reaction AlI* → Al* + I* on Al/Cu-terminated η2-CuAl(001) (axes b < c < a) / rev-vdW-DF2 (remark: this method puts whole depositions too far uphill) / energy of reaction with all species adsorbed separately -0.14 eV
rutile TiO2 [P42/mnm], Tc on Ti's site, charge +1, spin 1, about C2 symmetry, nucleus: Ti with 6 O at 1.88 to 2.03 Å, 3.01 Å from the atom with the most spin, mean of 2 alike / PBEsol on HSE06 geometries / spin density integrated over the atom's Voronoi cell 0.018 electrons
calcium-doped Hf$_{0.5}$Zr$_{0.5}$O$_{2}$ in the polar Pca2_1 phase, Ca on 6.25% of cation sites with compensating V_O on 3.12% of O sites, 0% biaxially strained (001) film, disorder represented by a single Hf$_{15}$Zr$_{15}$Ca$_{2}$O$_{62}$ SQS, concerted polarization flip, polar and spacer layers exchanging roles / HSE06 on r2SCAN+rVV10 geometries (remark: not checked against measurements) / ΔE$_{sw}$ (switching barrier) 55.1 meV per formula unit
the aqueous cleavage of the Si-Si bond of Si(SiH3)(OH)2-SiH3 (a cluster model of silicon) by F⁻, 6 further explicit waters, etchant at 1 mol/L, associative path / LC-ωPBE-D3(BJ)/SMD//B3LYP-D4 (remark: this method missed its lab check) / free energy of the product complex with respect to the isolated reactants at 25 °C -85.6 kJ mol⁻¹
wurtzite GaN [P6$_{3}$mc, No. 186], As$_{N}$–Ca$_{Ga}$ center, spin-1/2 center with charge +2 and roughly C1 symmetry / HSE06 hybrid DFT / total spin-up minus spin-down population of the As atoms 0.44 electrons / total spin-up minus spin-down population of the Ca atoms 0.02 electrons / total spin-up minus spin-down population of the Ga atoms 0.12 electrons / total spin-up minus spin-down population of the N atoms 0.42 electrons
adsorbed CoF$_{2}$ on Co/Si-terminated CoSi$_{2}$(110) / r2SCAN+rVV10//rev-vdW-DF2 (remark: the same calculation in rev-vdW-DF2 missed its lab check; some starts fell apart, so it may be short-lived) / ΔE$_{ads}$ (negative for stable adsorption) -2.42 eV / formation energy w.r.t. Co(s) + HF(g) + H$_{2}$(g) -0.50 eV
the reaction Ni(CH2CHCH2)2* → Ni(CH2CHCH2)* + CH2CHCH2* on Al/Ni-terminated NiAl(110) precovered with 12.8 Al per nm², 0.94 nm² cell / harmonic transition-state theory on RPBE//rev-vdW-DF2 (remark: the surface itself rearranges; may be too fast, as any rise to the separated fragments isn't counted) / base-10 logarithm of the reactive sticking coefficient at 300 °C 0.0
intermediate of the gas-phase oxidative addition Ru(chd)(CO)2 + PH3 → RuH(PH2)(chd)(CO)2, singlet, with both the old and the new bonds; chd: 1,3-cyclohexadiene / r2SCAN-D4//ωB97X-D3(BJ) (remark: not checked against measurements) / ΔH_298 with respect to the isolated reactants -71.5 kJ mol⁻¹
the gas-phase dissociative electron attachment e⁻ + TaO(OH)(OtBu)2 → TaO(OtBu)2 + OH⁻ / ωB97M-V//ωB97X-D3(BJ) (remark: not checked against measurements) / thermodynamic threshold (T = 0 K) 3.80 eV
P-4m2 InAlP$_{2}$ doped with 3.4×10^20 cm^-3 S on P sites (1.56% substitution), chemically ordered alloy, periodic neutral impurities, r2SCAN lattice of the undoped host, spin-orbit coupling neglected / r2SCAN meta-GGA (remark: the same calculation in HSE06 missed its lab check; the sampled k-points may miss some valleys) / m*$_{opt}$ (undoped host + jellium, same electron concentration) 0.427 m_e / unscreened plasma energy E$_{p}$ of the undoped host with an equal conduction-electron density on a uniform positive background 1.05 eV
amorphous SiO2 between Mo(110) electrodes with 1.8 more O per nm², added Ti atom (bonded to 3 O at 1.88 to 2.04 Å and 2 Mo at 2.59 to 3.51 Å; 2.5 Å into the amorphous SiO2 from the electrode's outer plane) at Ti on Si's site (2.5 Å into the amorphous SiO2 from the electrode's outer plane) in a stack / LAK ΔSCF on r2SCAN geometries (remark: atoms' shifts narrowly missed their lab check; one small model of the interface; the stack has a lower, rebuilt form; includes a wider rearrangement of the stack; a final state screened by an electron from the metal, up to 1 eV under the poorly screened one; the oxide's binding energies are probably too high) / Ti 2p3/2 BE (vs. E$_{F}$, calibrated to one measured line) 455.32 eV
Ge+Ce co-substituted Hf$_{0.5}$Zr$_{0.5}$O$_{2}$ with the tetragonal P42/nmc structure (cation-site fractions: 3.12% Ge, 3.12% Ce), fully relaxed Hf$_{15}$Zr$_{15}$GeCeO$_{64}$ supercell, one special quasi-random structure / r2SCAN+rVV10 / volumetric mass density 8.203 g/cm³ / effective infrared-active mode frequency 195 cm^-1
rutile GeO$_{2}$ [P4$_{2}$/mnm, No. 136], Ni$_{Ge}$, total magnetic moment 0 μB for q = 0 and 1 μB for q = -1 / r2SCAN meta-GGA (remark: this method missed its lab check) / acceptor level (-1/0) above E$_{v}$ 0.88 eV / acceptor level (-1/0) below E$_{c}$ 1.62 eV
Ca atom inserted into amorphous SiOCN containing 11% H, in the 0 charge state, mean over the most stable site of each cell / DD-PBE0 on r2SCAN geometries (remark: not checked against measurements; the glass is a bond-switching model) / solution energy (atomic Ca reference) -3.16 eV
a-InZnO (In:Zn = 5:1), In atom (bonded to 5 O; 2.43 Å from the defect) at an O vacancy with one H 3.7 Å away (charge -1; as H on metal; the missing O was bonded to 3 In; the metals nearest to the vacant site are In at 1.9 Å, In at 2.0 Å, In at 2.4 Å, In at 2.7 Å and Zn at 4.0 Å) / r2SCAN meta-GGA (remark: not checked against measurements; a learned potential made the glass; the structure isn't a minimum in HSE06; it may ionize in a larger cell; metals trap two of the electrons, and in HSE06 such forms are almost never as stable as charge +1; without the cell's charged background, about 0.2 eV higher per unit of positive charge; with the core hole its sign may differ) / initial-state ΔBE(In 1s) vs. the In mean in the defect-free film 0.35 eV / defect-induced initial-state shift in the In 1s binding energy of the same atom 0.08 eV
polar orthorhombic (Pca21) Hf0.5Zr0.5O2 with Y on 12.5% of the cation sites and compensating vacancies on 3.12% of the O sites, clamped to the polar phase's (001) plane at 0% biaxial strain, in its own lowest orientation, one quasi-random Hf14Zr14Y4O62 cell / DFT (PBEsol) (remark: not checked against measurements) / energy above the polar Pca2_1 film 0.0 meV per formula unit
the reaction H2O2* → OOH* + H* on Rh(111) precovered with 11.9 O per nm², 1.01 nm² cell / harmonic transition-state theory on rev-vdW-DF2 (remark: this method missed its lab check on clean surfaces' barriers) / lg(k$_{fwd}$/s⁻¹) at 200 °C 2.6 / lg(k$_{fwd}$/s⁻¹) at 300 °C 4.4 / lg(k$_{fwd}$/s⁻¹) at 400 °C 5.6 / log10(s$_{r}$) at 300 °C, with s$_{r}$ the reactive sticking coefficient without blocking by the layer -6.4
gas-phase dissociative electron attachment e⁻ + LaCl2(NEt2) → LaCl(NEt2)⁻ (rearranged) + Cl / PBE0-D3(BJ)//ωB97X-D3(BJ) (remark: not checked against measurements) / thermodynamic threshold (T = 0 K) 4.48 eV
a-GaZnO (Ga:Zn = 5:1), O atom (neighbours Ga at 1.80 Å (which has 4 O), Ga at 1.83 Å (5 O), Zn at 2.07 Å (4 O)), non-defective cell, melt-quench realization 4 / LAK ΔSCF on r2SCAN geometries (remark: not checked against measurements; a learned potential made the glass) / O 1s core-level binding energy shift relative to the O average in the defect-free film -0.15 eV
interstitial-type H defect near the boundary of non-crystalline ZrO$_{2}$ on non-crystalline Al$_{2}$O$_{3}$, d = 1.6 Å from interface 2 into a-ZrO$_{2}$, bonding: 1 O (q = +1), 2 Zr (q = -1) / HSE06 hybrid DFT (remark: one site in one model; a metastable level; the H stays a proton, with its electrons on the stack's own atoms; its depth differs with its charge; this method missed its lab check) / defect level (0/-1) above E$_{V}$ of a-Al$_{2}$O$_{3}$ 1.88 eV / E$_{c}$ − E(0/-1), amorphous Al$_{2}$O$_{3}$ 3.56 eV
rutile SnO$_{2}$ [P4$_{2}$/mnm, No. 136], Ga$_{Sn}$–Nb$_{Sn}$ center, most favourable atomic arrangement for each defect charge / HSE06 hybrid DFT (remark: the supercell may bias an open shell's anisotropy; not checked against measurements) / change in formation energy per unit tensile biaxial strain in the (001) plane for charge state +1 with the Fermi level at the valence band maximum 56 meV/% / formation energy strain slope, uniaxial tension ∥ [100], q = +1, E$_{F}$ − E$_{VBM}$ = 0 12 meV/%
gaseous Co(CO)(NO)(OH2), name: aqua(carbonyl)(nitrosyl)cobalt / binary-encounter-Bethe (BEB) theory on Hartree-Fock orbitals with an ωB97M-V threshold (remark: not checked against measurements; its ionization threshold is unsure; Hartree-Fock's electronic state differs from DFT's, so it's rougher; spin-contaminated) / σ$_{ion}$ (total, electron impact, 8 eV) 0.0474 Å²
pristine aluminum (111) substrate, surface Al atom (bonded to H and 6 Al; 0.3 Å above the adsorbate-free surface's top heavy atom) beside the adsorbed product of the step H2 → H* + H* (H2 dissociates at a bond to H), areal coverage of 0.91 per square nanometer / r2SCAN ΔSCF on r2SCAN+rVV10 geometries (remark: its lab check passed, but had no case like this; the product may have lower forms) / Al 2p3/2 core-level binding energy relative to E$_{F}$ (calibrated against one experimental peak) 72.62 eV / ΔBE(Al 2p3/2) vs. the substrate peak -0.03 eV / Al 2p3/2 XPS shift due to initial-state effects, measured from the substrate's own peak -0.13 eV / Al 2p3/2 core-level shift from the substrate line (final-state part only) 0.10 eV
InN (P63mc) with Sn on 2.78% of the In sites (8.9×10²⁰ cm⁻³), periodic array of neutral dopants, at the undoped r2SCAN lattice, no spin-orbit coupling / TASK on r2SCAN geometries (remark: not checked against measurements) / E$_{F}$ − E$_{C}$ (undoped host with the same number of electrons in jellium) 1.546 eV
m-ZrO$_{2}$, Os$_{Zr}$, charge +3, spin 1/2, about C1 symmetry, nucleus: O with 1 Os at 1.84 Å and 2 Zr at 2.33 to 2.34 Å, 1.84 Å from the atom with the most spin / PBEsol on HSE06 geometries / ¹⁷O isotropic hyperfine coupling constant -2.71 MHz / anisotropic ¹⁷O hyperfine coupling constant b (A∥ = a + 2b) -15.2 MHz / nuclear quadrupole coupling constant of ¹⁷O -5.10 MHz / spin density integrated over the atom's Voronoi cell 0.092 electrons
adsorbate layer of N(CH$_{3}$)$_{2}$ on Ni$_{2}$Al$_{3}$(10$\bar{1}$1) with Al termination, simulation cell of 1.21 nm² in the surface plane / rev-vdW-DF2 (remark: not checked against measurements) / E$_{f}$/adsorbate (mean) at 5.8 per nm², gas references CH$_{4}$, NH$_{3}$ and H$_{2}$ 1.19 eV
ordered Hf$_{0.5}$Zr$_{0.5}$O$_{2}$ [Pc, No. 7], W$_{Hf}$–V$_{O}$ center, ordered alloy, lowest-energy configuration for each charge state / HSE06 hybrid DFT (remark: the supercell may bias an open shell's anisotropy; not checked against measurements) / change in formation energy per unit tensile biaxial strain in the (001) plane for charge state +3 with the Fermi level at the valence band maximum -34 meV/% / formation energy strain slope, uniaxial tension ∥ [100], q = +3, E$_{F}$ − E$_{VBM}$ = 0 -71 meV/%
reaction Ni(tmeda)Cl* → Ni(tmeda)* + Cl* on Ni/Si-terminated NiSi(010) (axes b < a < c), tmeda: tetramethylethylenediamine / harmonic transition-state theory on optB88-vdW//rev-vdW-DF2 (remark: the same calculation in rev-vdW-DF2 missed its lab check on barriers; only an estimate, as no saddle converged) / lg(k$_{fwd}$/s⁻¹) at 200 °C 10.5 / lg(k$_{fwd}$/s⁻¹) at 300 °C 10.8 / lg(k$_{fwd}$/s⁻¹) at 400 °C 11.1 / log10 of the reverse rate constant in s⁻¹ at 300 °C, per site at unit coverages 6.9
bimolecular gas-phase exchange GeH$_{4}$ + AlI$_{3}$ → GeH$_{3}$I + AlHI$_{2}$ / transition-state theory with Eckart tunneling on r2SCAN-D4//ωB97X-D3(BJ) (remark: not checked against measurements) / log₁₀[k$_{∞}$(100 °C)/(cm³ molec⁻¹ s⁻¹)] -24.6 / log₁₀[k$_{∞}$(200 °C)/(cm³ molec⁻¹ s⁻¹)] -22.2 / log₁₀[k$_{∞}$(300 °C)/(cm³ molec⁻¹ s⁻¹)] -20.6 / log₁₀[k$_{∞}$(400 °C)/(cm³ molec⁻¹ s⁻¹)] -19.4
layered hexagonal (held flat) AlN with In on 12.5% of the cation sites and Gd on 12.5% of the cation sites, stress-free, one quasi-random Al36In6Gd6N48 cell / r2SCAN+rVV10 (remark: not checked against measurements) / unit-cell parameter a 3.433 Å / cell parameter c 4.447 Å
zinc-blende GaP [F$\bar{4}$3m, No. 216], P$_{Ga}$, charge -1, spin 1/2, about C3v symmetry, nucleus: Ga with 4 P at 2.35 to 2.37 Å, 3.99 Å from the atom with the most spin, mean of 6 alike / HSE06 hybrid DFT / spin density integrated over the atom's Voronoi cell 0.008 electrons / spin-up minus spin-down s occupation in the atom's PAW sphere -0.001 electrons / l = 1 component of the spin population in the atom's PAW sphere -0.002 electrons / integrated d spin density inside the atomic PAW sphere 0.005 electrons
bridged organosilica glass (SiCOH) with 25% CH$_{2}$ and 75% O bridges (simulated as Si$_{32}$C$_{16}$O$_{48}$H$_{32}$), reaction Si-O + CH3OH → Si-OCH3 + H-O of one molecule with one Si-O bond, single site chosen for a low-energy transition state: bond length 1.64 Å, Si under attack with 3 O and 1 C neighbors, departing O with 2 Si neighbors and a bond angle of 131° / transition-state theory on r2SCAN+rVV10 (remark: not checked against measurements; the glass is a bond-switching model; may be several orders of magnitude too high; the highest of 2 saddles; rough, as the saddle's unstable mode wasn't resolved; no tunnelling or back reaction) / log10 of the reaction rate constant k in s⁻¹ at 25 °C, starting from the molecular precursor state beside the bond -12.1 / log₁₀ k$_{eff}$ (effective rate per bond in s⁻¹, equilibrium with 1 bar gas, 25 °C) -12.1